Compound & Case & Theory & Remark & Result \\
\hline
MoSSe/WSe₂ heterobilayer with AbA CaC stacking (MoSSe on top, Se-Mo-S from bottom to top) & stacking listed bottom to top, anions in uppercase, layers strained to a common in-plane lattice constant & rev-vdW-DF2 & not checked against measurements & valence band maximum relative to the vacuum above -6.008 eV; conduction band minimum relative to the vacuum above -4.753 eV \\
a stack of MoSe2, MoSe2 and WSe2 (bottom to top) in AbA BcB CbC stacking & sites lettered from the bottom, anions in capitals, strained to a common lattice & LDA & not checked against measurements & valence band maximum relative to the vacuum above -5.181 eV; conduction band minimum relative to the vacuum above -4.232 eV \\
4-layer MoSe₂ with AbA CaC AcA CbC stacking & atomic planes listed from the bottom, A/B/C for anions and a/b/c for cations & HSE06 on r²SCAN+rVV10 geometries & not checked against measurements & valence band maximum relative to the vacuum above (at Γ) -5.483 eV; share of the valence band maximum on layer 1 from the bottom 11 %; share of the valence band maximum on layer 2 from the bottom 39 %; share of the valence band maximum on layer 3 from the bottom 39 %; share of the valence band maximum on layer 4 from the bottom 11 %; conduction band minimum relative to the vacuum above (at 0.56 of the way from Γ to K) -3.944 eV \\
van der Waals stack of two oppositely oriented ZrSe₂ monolayers in the AbC AcB arrangement & in-plane lattice strained +4% along both axes, site letters run upward, cations lowercase and anions uppercase & r²SCAN+rVV10 & not checked against measurements & valence band maximum relative to the vacuum above (at 0.25 of the way from Γ to K) -6.259 eV; share of the valence band maximum on layer 1 from the bottom 51 %; share of the valence band maximum on layer 2 from the bottom 49 %; conduction band minimum relative to the vacuum above (at M) -5.051 eV; share of the conduction band minimum on layer 1 from the bottom 23 %; share of the conduction band minimum on layer 2 from the bottom 77 % \\
parallel bilayer of GaSe-type AlS on H-MoTe2 in AbA BccB stacking & stacking listed bottom to top, anions in uppercase, layers strained to a common in-plane lattice constant & LDA & not checked against measurements & valence band maximum relative to the vacuum above -5.121 eV; conduction band minimum relative to the vacuum above -4.432 eV \\
5-layer stack of WS2 in AbA CaC BcB CbC BaB stacking & atomic planes listed from the bottom, A/B/C for anions and a/b/c for cations & rev-vdW-DF2 & not checked against measurements & valence band maximum relative to the vacuum above -5.388 eV; conduction band minimum relative to the vacuum above -4.329 eV \\
monolayer NbOCl₂ (NbOI₂ type) & ε_biaxial = +4%, optimised from a polar initial guess & PBEsol with spin-orbit coupling & not checked against measurements & valence band maximum relative to the vacuum above (at X) -5.798 eV; conduction band minimum relative to the vacuum above (at Y) -4.784 eV \\
a 5-layer stack of GaSe in AbbA CaaC AbbA CaaC AbbA stacking & sites lettered from the bottom, anions in capitals & rev-vdW-DF2 & not checked against measurements & valence band maximum relative to the vacuum above -5.388 eV; conduction band minimum relative to the vacuum above -4.435 eV \\
bilayer of α-In2Se3-type Ga2Se3 (fourfold side down) in AbBcA CbBaC stacking & atomic planes listed from the bottom, A/B/C for anions and a/b/c for cations & rev-vdW-DF2 & not checked against measurements; rough, as the gap is nearly or fully closed & valence band maximum relative to the vacuum above -6.176 eV; conduction band minimum relative to the vacuum above -6.148 eV \\
8-layer 3R-MoS₂ (AbA BcB CaC AbA BcB CaC AbA BcB) & atomic planes listed from the bottom, A/B/C for anions and a/b/c for cations & optB86b-vdW & not checked against measurements & valence band maximum relative to the vacuum above -5.590 eV; conduction band minimum relative to the vacuum above -4.838 eV \\
bilayer of GaSe-type In2SSe (Se-In-In-S from the bottom) on InSe in AbbA BaaB stacking & stacking listed bottom to top, anions in uppercase, layers strained to a common in-plane lattice constant & HSE06 on r²SCAN+rVV10 geometries & not checked against measurements & valence band maximum relative to the vacuum above (at 0.19 of the way from Γ to K) -6.430 eV; share of the valence band maximum on layer 1 from the bottom 50 %; share of the valence band maximum on layer 2 from the bottom 50 %; conduction band minimum relative to the vacuum above (at Γ) -4.476 eV; share of the conduction band minimum on layer 1 from the bottom 34 %; share of the conduction band minimum on layer 2 from the bottom 66 % \\
an SnS-type monolayer of GeSe & at +2% strain along the armchair axis with the other axis held, relaxed from a polar start & r²SCAN+rVV10 & not checked against measurements & valence band maximum relative to the vacuum above (at 0.76 of the way from Γ to X) -5.113 eV; conduction band minimum relative to the vacuum above (at 0.76 of the way from Γ to Y) -3.384 eV \\